Computed values

r²SCAN run on Cu (copper) [Fm-3m], constant hydrostatic P = 4 GPa, tension ∥ [111], other σij relaxed, σ and ε referenced to the state under P alone (remark: past the first instability in r2SCAN) finished: separation of the neighboring copper atoms pulled apart most under tensile loading to 22.5% strain = 2.873 Å, separation of the neighboring copper atoms pulled apart most under tensile loading to 25% strain = 2.917 Å, separation of the neighboring copper atoms pulled apart most under tensile loading to 27.5% strain = 2.961 Å, separation of the neighboring copper atoms pulled apart most under tensile loading to 30% strain = 3.005 Å